Simulation summary

ordered Ta0.5Nb0.5Sb [#1], P1 order by r²SCAN0 (remark: doubtful: it includes the strain energy of another functional's geometry) → ΔE relative to the Pc configuration 0.051 meV atom⁻¹
ordered Ta0.5Nb0.5P [#1], Imm2 order by PBEsol → ΔE relative to the Pc configuration -0.530 meV atom⁻¹
ordered Mg0.25Zn0.75O [#6] by rSCAN (remark: doubtful: it includes the strain energy of another functional's geometry) → ΔE relative to the Pc configuration 0.140 meV atom⁻¹